Crystal, Space group, System, Functional, Result
AlN(110) surface, "Fm3̄m, No. 225", film 15.7 angstroms in thickness, DFT (r2SCAN), mean distance to the nearest neighbour 1.972 Å; distance between the film's outermost nuclei 14.18 Å; shortest distance between two atoms 1.914 Å
CaMgO₂(101̄0) surface, "R3̄m, No. 166", film 5.5 angstroms in thickness, DFT (PBEsol), mean distance to the nearest neighbour 2.024 Å; distance between the film's outermost nuclei 5.170 Å; shortest distance between two atoms 1.886 Å
GdScSi2, Amm2, "(110) surface, 8.4 Å film", DFT (PBE), mean distance to the nearest neighbour 2.622 Å; distance between the film's outermost nuclei 7.027 Å; shortest distance between two atoms 2.408 Å
AlGaNAs(112̄0) surface, "P3m1, No. 156", film 5.4 angstroms in thickness, DFT (PBEsol), mean distance to the nearest neighbour 2.004 Å; distance between the film's outermost nuclei 4.536 Å; shortest distance between two atoms 1.810 Å
VTiGe₂Si₂(110) surface, "F222, No. 22", film 10.3 angstroms in thickness, DFT (PBEsol), mean distance to the nearest neighbour 2.495 Å; distance between the film's outermost nuclei 9.629 Å; shortest distance between two atoms 2.405 Å
ordered In₀.₅Ga₀.₅N(100) surface, "Pmn2₁, No. 31", film 6.8 angstroms in thickness, DFT (PBE), mean distance to the nearest neighbour 1.958 Å; distance between the film's outermost nuclei 5.391 Å; shortest distance between two atoms 1.858 Å
AgW₂(112̄0) surface, "P3̄m1, No. 164", film 11.6 angstroms in thickness, DFT (PBE), mean distance to the nearest neighbour 2.664 Å; distance between the film's outermost nuclei 9.758 Å; shortest distance between two atoms 2.661 Å
AlB2N3, -, sheet, DFT (PBEsol), mean distance to the nearest neighbour 1.516 Å; height between the outermost atoms 0.000 Å; lattice constant a 4.686 Å; mean distance from B to its 3 nearest neighbours 1.462 Å; mean distance from Al to its 3 nearest neighbours 1.789 Å
BiSbTe₃, "R3m, No. 160", "two-dimensional crystal, 2 monolayers", PBE+D3(BJ), mean distance to the nearest neighbour 3.056 Å; height between the outermost atoms 17.57 Å; mean spacing of the layers 10.11 Å
orthorhombic PtSi, Pnma, "(010) surface, 9.0 Å film", DFT (PBEsol), mean distance to the nearest neighbour 2.384 Å; distance between the film's outermost nuclei 7.185 Å; shortest distance between two atoms 2.341 Å
GeSi₂N₄(010) surface, "P2₁/m, No. 11", film 7.4 angstroms in thickness, DFT (LDA), mean distance to the nearest neighbour 1.703 Å; distance between the film's outermost nuclei 6.489 Å; shortest distance between two atoms 1.605 Å
Mg, Fm-3m, "(001) surface, 20.3 Å film", DFT (PBE), mean distance to the nearest neighbour 3.179 Å; distance between the film's outermost nuclei 17.92 Å; shortest distance between two atoms 3.173 Å
HfTiSi2, P21/m, "(010) surface, 9.3 Å film", DFT (PBE), mean distance to the nearest neighbour 2.509 Å; distance between the film's outermost nuclei 7.629 Å; shortest distance between two atoms 2.396 Å
Nb₂CN(101̄0) surface, "R3̄m, No. 166", film 3.6 angstroms in thickness, DFT (PBEsol), mean distance to the nearest neighbour 2.055 Å; distance between the film's outermost nuclei 2.235 Å; shortest distance between two atoms 1.998 Å
PdTe2, P-3m1, "(10-10) surface, 14.1 Å film", DFT (PBE), mean distance to the nearest neighbour 2.690 Å; distance between the film's outermost nuclei 12.93 Å; shortest distance between two atoms 2.683 Å
anti-NiAs-type NbN(101̄0) surface, -, film 7.7 angstroms in thickness, DFT (PBEsol), mean distance to the nearest neighbour 2.134 Å; distance between the film's outermost nuclei 6.402 Å; shortest distance between two atoms 2.107 Å